Computed values

MoSe2, 2D form, under an in-plane biaxial strain of +1.5% / MS2 / conduction-band effective mass: 0.47 m_0
beta-N4Si3, -3% uniaxial deformation along [1-100], cell otherwise fixed / PBEsol+D3(BJ) / conduction-band effective mass: 0.49 m_0; vs experiment: N4Si3 (amorphous): electron mass 0.5 m_e (film, approximate value)
tetragonal ordered W0.5Mo0.5O3 in P4/n / TPSS (remark: doubtful) / conduction-band effective mass: 0.24 m_0
pyrochlore La2O7Ti2, +3% (001) biaxial strain, out-of-plane dimension fixed / PBE / conduction-band effective mass: 0.96 m_0
Bi4S3Te3 in R3m / PBE+D3(BJ) (remark: doubtful: the gap is so narrow that the bands may be inverted) / conduction-band effective mass: 0.23 m_0
tetragonal AlO4P in I-4, biaxially strained by -0.75% in the (001) plane / PBEsol / conduction-band effective mass: 0.56 m_0
hexagonal ordered W0.25Mo0.75S2 in P-6m2 / LDA (remark: doubtful) / conduction-band effective mass: 0.68 m_0
Li4TeO5 in P-1, -4.5% biaxial strain in the (010) plane, other dimensions held / PW91 / conduction-band effective mass: 0.76 m_0
monoclinic ordered WS1.5Se0.5 in Cm, at 2 GPa / GFN1-xTB (tight binding) (remark: doubtful) / conduction-band effective mass: 0.63 m_0
hexagonal AsBGaN in P-6m2 / r2SCAN+D4 / conduction-band effective mass: 0.11 m_0
monoclinic ordered Ga1.5Al0.5O3 in Cm, +1.6% uniaxial strain parallel to [010] / WC / conduction-band effective mass: 0.25 m_0
delta-GaSe in P63mc, +0.5% uniaxial strain along [11-20] / LDA / conduction-band effective mass: 0.10 m_0; vs experiment: unstrained GaSe (phase not stated): electron mass 0.3 m_e (along c, direct-gap conduction band minimum)
tetragonal ordered Ge0.5Si2.5N4 in I-4, biaxially strained by +4.5% in the (100) plane / LDA / conduction-band effective mass: 0.69 m_0
rhombohedral ordered Mg0.5Cd0.5TiO3 in R3, +1.2% uniaxial strain parallel to [1-100] / PBE (remark: doubtful) / conduction-band effective mass: 2.72 m_0
rhombohedral BClN2Sr2 in R-3m / PBE / conduction-band effective mass: 0.42 m_0
TiSi5N8 in I-4, at 6 GPa / LDA (remark: doubtful) / conduction-band effective mass: 2.73 m_0
rhombohedral Li2O6SbTa in R3 / mBJ / conduction-band effective mass: 0.71 m_0
tetragonal HgMg2SeTe2 in I-4m2 / PBEsol / conduction-band effective mass: 0.09 m_0
orthorhombic SeSn in Cmcm, in the PbSe lattice / LDA / conduction-band effective mass: 0.11 m_0
RbLaSn2O6 in P4/mmm / PBEsol / conduction-band effective mass: 0.20 m_0
monoclinic ordered Sc0.75In0.25N in P2_1/m, +0.75% uniaxial strain parallel to [100] / PBE / conduction-band effective mass: 0.45 m_0
monoclinic GeO8Sn2Zn2 in C2/m, in the Cd2Sn2GeO8 lattice / PBEsol / conduction-band effective mass: 0.17 m_0
WMoS2Se2 in Cm, +1.5% biaxial strain in the (100) plane, other dimensions held / PBE+D3(BJ) (remark: doubtful) / conduction-band effective mass: 0.75 m_0
orthorhombic ordered Ba0.5Sr0.5ZrO3 in Amm2, -1.2% uniaxial strain parallel to [001] / PBEsol / conduction-band effective mass: 0.57 m_0